amorphous InGaZnO4 quenched at 3 K/ps, Ga atom (bonded to 4 O; to 5 O without the defect; 1.98 Å from the defect) at an O vacancy (charge +2; the missing O was bonded to 1 Ga and 2 Zn; nearest metals Ga at 2.0 Å, Zn at 2.1 Å, Zn at 2.7 Å, Ga at 3.1 Å and Ga at 3.1 Å) / r2SCAN (remark: such values missed their lab check; a learned potential made the glass; the structure isn't a minimum in HSE06; includes a lasting rearrangement of the glass) / ⁷¹Ga C_Q 29.1 MHz / electric field gradient asymmetry parameter 0.18